{"formula": "hydroxylated (101) face of α-cristobalite SiO2 with 4.9 OH nm⁻² present as single silanols", "case": "band of the O-H stretch of OH bonded to Hf (the 3rd highest in wavenumber of 3 such; one mode per cell) at the reacting site before the step Hf-O-H* + AlMe3 → Hf-O-AlMe2* + CH4 (earlier: HfCl4 binds at O-H and loses Cl as HCl, then H2O replaces the grafted group's Cl with OH, releasing HCl (three times)), simulation cell of 1.6 nm²", "xc": "GGA-PBEsol", "remark": "not checked against measurements", "infrared band strength per cell for out-of-plane polarisation [km/mol]": 23}
{"formula": "β-Si3N4(0001) covered with NH2 (6.0 nm⁻²) and NH (6.0 nm⁻²)", "case": "band of the Si-N stretch of NH2 bonded to Si (mixed with the motion of the slab's own bonds; one mode per cell) at the reacting site before the step N-H* + SiHCl3 → N-SiHCl2* + HCl, simulation cell of 1.5 nm²", "xc": "GGA-PBEsol", "remark": "not checked against measurements; rough, from few k-points", "in-plane IR intensity per cell (x + y) [km/mol]": 160}
{"formula": "amorphous InGaZnO4 with 6.9 OH per nm²", "case": "band of the O-H stretch of hydrogen-bonded OH bonded to two Zn (one mode per cell) at the reacting site before the step O-H* + O-WF5* → (O)2WF4* + HF (earlier: WF6 binds at O-H and loses F as HF), 1.2 nm² cell", "xc": "rev-vdW-DF2", "remark": "not checked against measurements; one small patch, and a learned potential made the glass", "infrared band strength per cell for out-of-plane polarisation [km/mol]": 66}
{"formula": "otherwise H-passivated (110) surface of Si", "case": "band of the scissor of PH2 bonded to Ge (one mode per cell) at the reacting site after the step PH3(g) → PH2* + H* (at two bonded surface atoms (bare Ge and bare Ge)), simulation cell of 1.3 nm²", "xc": "GGA-PBEsol", "remark": "not checked against measurements; the product may have lower forms; rough, from few k-points", "in-plane IR intensity per cell (x + y) [km/mol]": 27}
{"formula": "hydroxylated monoclinic HfO2(-111) slab carrying 2.3 bridging and 2.3 terminal OH groups per square nanometer", "case": "band of the torsion of OH bonded to Hf (mixed with the motion of the slab's own bonds; one mode per cell) at the reacting site before the step O-H* + TiCl4 → O-TiCl3* + HCl, simulation cell of 1.3 nm²", "xc": "rev-vdW-DF2", "remark": "not checked against measurements; less sure, as it couples to atoms that were held", "infrared band strength per cell for out-of-plane polarisation [km/mol]": 17}